1. RuTi [Pm-3m], Zn migration by the vacancy mechanism, on Ti's site, paired with a vacancy of Ti: r2SCAN Bader charge on Zn at the saddle point 0.17 e, magnetic moment of Zn at the transition state 0 μB, relaxation volume ΔV_rel at the transition state -2.6 Å^3, nearest zinc-ruthenium distance at the transition state 2.68 Å, nearest zinc-titanium distance at the transition state 2.97 Å
2. Cu2O [Pn-3m], Zn on Cu's site, charge -1, atom: Zn with 2 O at 1.98 Å and 1 Cu at 2.48 Å, part of the defect: r2SCAN ground-state q_Bader(Zn) 0.65 e
3. hexagonal TaB2 [P6/mmm, no. 191], vacancy-assisted Zn migration, on Ta's site, paired with a vacancy of Ta: r2SCAN Bader charge on Zn at the saddle point 0.56 e, magnetic moment of Zn at the transition state 0.05 μB, relaxation volume ΔV_rel at the transition state 3.0 Å^3, nearest zinc-boron distance at the transition state 2.18 Å, nearest zinc-tantalum distance at the transition state 2.52 Å
4. hydroxylated wurtzite ZnO(0001), with 5.6 bridging OH per nm², surface Zn atom (bonded to 4 O; 1.3 Å below the adsorbate-free surface's top heavy atom; one of 3 alike) beside reacted AlMe3 (split into C2H6Al (on O) and CH3 (on Zn)), coverage 0.92 per nm²: r2SCAN on r2SCAN+rVV10 geometries (remark: the slab has an unscreened polarization field; other products may be lower) ground-state partial charge on Zn from Bader analysis 1.29 e, Q_Bader of Zn (final state, incl. core-hole charge) 1.88 e, initial-state Zn 2p3/2 CLS range over like atoms (max − min) 0.45 eV
5. Zn interstitial in a-Zr2Al2O7, charge +1, mean over cells' lowest sites: r2SCAN (remark: a learned potential made the glass; charge or spin leaves the guest in some cells) Bader partial charge of zinc 1.10 e, total spin magnetic moment 1 μB
6. sapphire (Al2O3), La dopant on an Al site neighboring a Zn dopant on an Al site, charge -1, atom: Zn with 6 O at 1.91 to 2.27 Å, part of the defect: r2SCAN ground-state q_Bader(Zn) 1.35 e
7. clean AlN(10-10) slab, Zn atom (in C2H5Zn; bonded to C, and to N of the surface) of the adsorbed product of the step ZnEt2 → ZnEt* + Et*, coverage 1.08 per nm²: r2SCAN on r2SCAN+rVV10 geometries (remark: the product may have lower forms) ground-state partial charge on Zn from Bader analysis 0.86 e, Q_Bader of Zn (final state, incl. core-hole charge) 1.38 e, Bader electrons gained by the adsorbate upon core-hole creation (overestimates the charge transfer) 0.26
8. bixbyite In2O3 [Ia-3], C on O's site next to Zn on In's site, charge +3, on the In site with 6 O at 2.13 to 2.23 Å, atom: Zn with 1 C at 1.91 Å and 3 O at 1.95 to 1.98 Å, part of the defect: r2SCAN ground-state q_Bader(Zn) 1.14 e
9. Zn at an Zr site in a-ZrB2, mean over sites: r2SCAN (remark: a learned potential made the glass) Bader partial charge of zinc 0.28 e, Bader volume of Zn 13.7 Å^3, on-site magnetic moment of Zn 0 μB, distance from Zn to its nearest neighbor 2.24 Å
10. hydroxylated β-Ga2O3(010) at a terminal OH coverage of 5.8 nm⁻² and a bridging OH coverage of 5.8 nm⁻², Zn atom (bonded to 4 O of the surface) of the adsorbed product of the step O-H* + O-ZnEt* → (O)2Zn* + C2H6 (earlier: ZnEt2 binds at O-H and loses Et as C2H6), coverage 0.73 per nm²: r2SCAN on r2SCAN+rVV10 geometries (remark: the product may have lower forms) ground-state partial charge on Zn from Bader analysis 1.32 e, Q_Bader of Zn (final state, incl. core-hole charge) 1.93 e, Bader electrons gained by the adsorbate upon core-hole creation (overestimates the charge transfer) 0.39
11. hexagonal Ta5N6 [P63/mcm, no. 193], diffusion of interstitial Zn: r2SCAN Bader charge on Zn at the saddle point 1.25 e, magnetic moment of Zn at the transition state 0 μB, relaxation volume ΔV_rel at the transition state 11.6 Å^3, nearest zinc-nitrogen distance at the transition state 2.12 Å
12. am-InGaZnO4 with a surface OH concentration of 6.9 per nm², surface Zn atom (bonded to 4 O; 2.6 Å below the adsorbate-free surface's top heavy atom) beside intact adsorbed HF, coverage 0.86 per nm²: r2SCAN on r2SCAN+rVV10 geometries (remark: one small patch, and a learned potential made the glass; the surface is metastable, as it has a lower form; at best metastable, as a reacted form is lower; a bond of the surface opens) ground-state partial charge on Zn from Bader analysis 1.30 e, Q_Bader of Zn (final state, incl. core-hole charge) 1.90 e